Simulation summary

formula & symmetry & method & result \\
\hline
SrMo2As2 & I4/mmm & r2SCAN meta-GGA & density 6.76 g/cm³; formation energy with respect to competing phases 91 meV/atom; cohesive energy (E_coh) 4.33 eV/atom; DOS(E_F) 0.62 per eV per atom \\
tetragonal Tl₂MoCl₆ (thallium molybdenum chloride) & I4/mmm & r2SCAN+rVV10 & density 5.12 g/cm³; formation energy with respect to competing phases -67 meV/atom; cohesive energy (E_coh) 3.34 eV/atom \\
orthorhombic U₃Cu₄Ge₄ (uranium copper germanide) & Immm & r2SCAN meta-GGA & density 10.51 g/cm³; formation energy with respect to competing phases -31 meV/atom; cohesive energy (E_coh) 4.68 eV/atom; DOS(E_F) 0.45 per eV per atom \\
monoclinic Rb₃TmS₃ (rubidium thulium sulfide) & C2/m & r2SCAN meta-GGA & density 3.43 g/cm³; formation energy with respect to competing phases 51 meV/atom \\
cubic KInF₃ (potassium indium fluoride) & Fm3̄m & r2SCAN meta-GGA & density 3.62 g/cm³; cohesive energy (E_coh) 3.82 eV/atom \\
tetragonal Na₂PtH₄ (sodium platinum hydride) & I4/mmm & r2SCAN meta-GGA & density 4.53 g/cm³; formation energy with respect to competing phases -33 meV/atom; cohesive energy (E_coh) 2.90 eV/atom \\
monoclinic Na₂Hg₃F₁₂ (sodium mercury fluoride) & C2/m & r2SCAN meta-GGA & density 5.61 g/cm³; formation energy with respect to competing phases 32 meV/atom; cohesive energy (E_coh) 2.43 eV/atom \\
monoclinic Ho₄OsCu₃ intermetallic & Pm & r2SCAN meta-GGA & density 10.34 g/cm³; formation energy with respect to competing phases 5 meV/atom; DOS(E_F) 0.62 per eV per atom \\
monoclinic Nd₂MnPdO₆ (neodymium manganese palladium oxide) & P2₁/c & r2SCAN+U & density 7.35 g/cm³; formation energy with respect to competing phases 51 meV/atom \\
monoclinic HgCoF₈ (mercury cobalt fluoride) & C2/m & r2SCAN+U & density 4.98 g/cm³; DOS(E_F) 0.13 per eV per atom \\
tetragonal MgZn₂BeTe₄ (magnesium zinc beryllium telluride) & I4̄2m & r2SCAN+rVV10 & density 5.04 g/cm³; formation energy with respect to competing phases 20 meV/atom; cohesive energy (E_coh) 3.01 eV/atom \\
trigonal YGaCl (yttrium gallium chloride) & P3̄m1 & r2SCAN+rVV10 & density 4.50 g/cm³; formation energy with respect to competing phases -6 meV/atom; cohesive energy (E_coh) 4.53 eV/atom; DOS(E_F) 0.16 per eV per atom \\